Simulation summary

Calculations on RbLiTlSe2 (C2/m) with r²SCAN+rVV10 yield a free-carrier plasma energy without interband screening of 2.95 eV, an unscreened plasma energy (minimum over polarisation directions) of 0.11 eV, a lowest plasmon energy of 2.11 eV, a threshold photon energy ħω_ib for interband absorption of 2.49 eV, an extent of the optically clear region above the plasmon energy of 0.38 eV and a solar absorptivity of the opaque material of 68 %.
Calculations on InSb2Se (Cm) with r²SCAN+rVV10 yield a free-carrier plasma energy without interband screening of 2.66 eV, an unscreened plasma energy (minimum over polarisation directions) of 2.26 eV, a lowest plasmon energy of 14.75 eV, a solar absorptivity of the opaque material of 45 %, a VLT (10 nm film) of 17 % and a spectral width of the hyperbolic regime of 0.00 eV.
Calculations on Sc2Ni6Ga (C2/m) with r2SCAN yield a free-carrier plasma energy without interband screening of 3.10 eV, an unscreened plasma energy (minimum over polarisation directions) of 2.70 eV, a lowest plasmon energy of 13.12 eV, a negative of the ratio of the real to the imaginary part of the permittivity at 633 nm of 0.24, a solar absorptivity of the opaque material of 37 % and a VLT (10 nm film) of 23 %.
With r2SCAN, we obtain for La2Rh3Cu (R-3m) a free-carrier plasma energy without interband screening of 3.68 eV, a lowest plasmon energy of 10.74 eV, a negative of the ratio of the real to the imaginary part of the permittivity at 633 nm of 0.11, a solar absorptivity of the opaque material of 41 %, a VLT (10 nm film) of 21 % and a spectral width of the hyperbolic regime of 0.00 eV.
Calculations on HfTi2Nb (P4/mmm) with r2SCAN yield a free-carrier plasma energy without interband screening of 3.71 eV, an unscreened plasma energy (minimum over polarisation directions) of 3.33 eV, a lowest plasmon energy of 13.38 eV, a negative of the ratio of the real to the imaginary part of the permittivity at 633 nm of 0.19, a solar absorptivity of the opaque material of 41 % and a VLT (10 nm film) of 29 %.
Calculations on BaRhAgSb2 (P4/nmm) with r²SCAN+rVV10 yield a free-carrier plasma energy without interband screening of 4.29 eV, an unscreened plasma energy (minimum over polarisation directions) of 2.81 eV, a lowest plasmon energy of 11.82 eV, a negative of the ratio of the real to the imaginary part of the permittivity at 633 nm of 0.18, a solar absorptivity of the opaque material of 49 % and a VLT (10 nm film) of 53 %.
Calculations on LaRh2GaAs (P4/nmm) with r2SCAN yield a free-carrier plasma energy without interband screening of 3.91 eV, an unscreened plasma energy (minimum over polarisation directions) of 3.49 eV, a lowest plasmon energy of 14.05 eV, a solar absorptivity of the opaque material of 45 %, a VLT (10 nm film) of 32 % and a spectral width of the hyperbolic regime of 0.00 eV.
With r2SCAN, we obtain for Y2RuAl3 (P6_3/mmc) a free-carrier plasma energy without interband screening of 2.47 eV, an unscreened plasma energy (minimum over polarisation directions) of 2.21 eV, a lowest plasmon energy of 15.46 eV, a solar absorptivity of the opaque material of 44 %, a VLT (10 nm film) of 21 % and a spectral width of the hyperbolic regime of 0.00 eV.
Calculations on LaAgGa (Imm2) with r2SCAN yield a free-carrier plasma energy without interband screening of 2.62 eV, an unscreened plasma energy (minimum over polarisation directions) of 2.43 eV, a lowest plasmon energy of 12.19 eV, a negative of the ratio of the real to the imaginary part of the permittivity at 633 nm of 0.12, a solar absorptivity of the opaque material of 43 % and a VLT (10 nm film) of 23 %.
Calculations on Y2Mg3Ru2 (C2/m) with r2SCAN yield a free-carrier plasma energy without interband screening of 3.01 eV, an unscreened plasma energy (minimum over polarisation directions) of 2.71 eV, a lowest plasmon energy of 11.59 eV, a negative of the ratio of the real to the imaginary part of the permittivity at 633 nm of 0.15, a solar absorptivity of the opaque material of 40 % and a VLT (10 nm film) of 24 %.
With r2SCAN, we obtain for PdCuAg2 (F-43m) a free-carrier plasma energy without interband screening of 6.99 eV, a negative of the ratio of the real to the imaginary part of the permittivity at 633 nm of 0.59, a solar absorptivity of the opaque material of 29 %, a VLT (10 nm film) of 34 % and an average imaginary part of the interband relative permittivity (800–2500 nm) of 13.
With r2SCAN, we obtain for BaHg4 (I4/mmm) a free-carrier plasma energy without interband screening of 4.05 eV, an unscreened plasma energy (minimum over polarisation directions) of 3.67 eV, a lowest plasmon energy of 6.63 eV, a negative of the ratio of the real to the imaginary part of the permittivity at 633 nm of 0.49, a solar absorptivity of the opaque material of 36 % and a VLT (10 nm film) of 25 %.